formula; case; method; remark; m_spin(coated FM slab) − m_spin(uncoated FM slab) [μB per molecule]
bare (111)-oriented nickel surface; ordered monolayer of the thiol C11H24S (R-SH → RS* + ½ H2, R = undecyl), areal density 5.5 nm⁻², 2-molecule supercell; r2SCAN+rVV10 on rev-vdW-DF2 geometries; "not checked against measurements; uncertain by about 0.2 μB"; -0.3